Simulation summary

formula & space group & system & method & remark & heat of formation [eV per atom] & experiment \\
\hline
CdZn₃Te₄ & P3m1, #156 & - & PBE & - & -0.44 & - \\
Sc₂MnSiN₄ & P6̄m2, #187 & - & PBEsol & - & -0.90 & - \\
Ni₅Te₈ & C2/m, #12 & - & PET-OMat-S (machine-learned potential) & - & -0.22 & - \\
KMnSe2 & C2/c & - & PBEsol & - & -0.73 & - \\
Mo₂SeTe₃ & P3m1, #156 & - & r²SCAN & doubtful: it includes the strain energy of another functional's geometry & -0.39 & - \\
LiNi₃Cu₃Ge & Amm2, #38 & - & r2SCAN+rVV10 & doubtful: it includes the strain energy of another functional's geometry & -0.07 & - \\
GaAlO₃ & R32, #155 & - & MACE-MPA-0 (machine-learned potential) & - & -2.57 & - \\
KSr₂AsI₂ & P6̄m2, #187 & - & PBE+D3(BJ) & - & -1.70 & - \\
TaVO₅ & Cmcm, #63 & - & PBEsol & doubtful & -2.41 & - \\
La₂Mn₂O₃Se₂ & I4/mmm, #139 & spins ferromagnetic & PBEsol & doubtful: it includes the strain energy of another functional's geometry & -2.10 & - \\
WMo3O12 & Pm & - & vdW-DF & - & -2.16 & - \\
CsSe2O6 & Fd-3m & - & MACE-MPA-0 (machine-learned potential) & - & -0.82 & - \\
Nb2ZrPdSi4 & Pm & - & PET-OMat-S (machine-learned potential) & - & -0.51 & - \\
WFe₂Al & Fm3̄m, #225 & - & r²SCAN & not the ground state & -0.03 & - \\
CuInSn2O6 & Amm2 & - & PBEsol & - & -1.11 & - \\
RuIr₂Co₃ & P3m1, #156 & - & LAK & doubtful: it includes the strain energy of another functional's geometry & 0.06 & - \\
titanium aluminide & R3̄m, #166 & - & LDA & - & -0.19 & TiAl (P4/mmm): formation enthalpy = -75 kJ/mol (298 K) \\
Pb3Ge5 & C222 & - & PET-MAD-S 1.6 (machine-learned potential) & - & 0.30 & - \\
PbSb4Te7 & P-3m1 & - & PBE+D3(BJ) & - & -0.16 & - \\
In4Ga3As7 & R3m & - & PBE & - & -0.26 & - \\
cubic PbTiO3 & Pm-3m & started as Pm-3m & PBE & - & -2.27 & PbTiO3 (P4mm): formation enthalpy = -1195 kJ/mol (298 K) \\
yttrium orthoaluminate & R3̄c, #167 & - & PBEsol & - & -3.41 & YAlO3 (perovskite, Pnma): formation enthalpy = -1813.4 kJ/mol (298 K) \\
In₄Sb₃P & P4̄3m, #215 & - & LDA & - & -0.11 & - \\
HgPdO₂ & Pmna, #53 & - & WC & doubtful: it includes the strain energy of another functional's geometry & -0.38 & - \\
Sr₂HfRuO₆ & I4/m, #87 & - & RPBE & - & -2.60 & - \\
FeB-type TiSi & Pnma & - & PBE & doubtful: it includes the strain energy of another functional's geometry & -0.75 & formation enthalpy = -159 kJ/mol \\
In3GaSb4 & P-43m & - & PBE & - & -0.12 & - \\
TeMoO₆ & P4mm, #99 & - & PBEsol & - & -1.41 & - \\
Ga₂NI & P3m1, #156 & - & r²SCAN & doubtful: it includes the strain energy of another functional's geometry & 0.07 & - \\
Sr2ZrGeS6 & P-3m1 & - & SevenNet-0 (machine-learned potential) & - & -1.31 & - \\
Be₂MnCo & Fm3̄m, #225 & - & PBEsol & - & -0.24 & - \\
BiGaS₃ & - & two-dimensional (2D) nanosheet & TPSS & doubtful: it includes the strain energy of another functional's geometry & -0.43 & - \\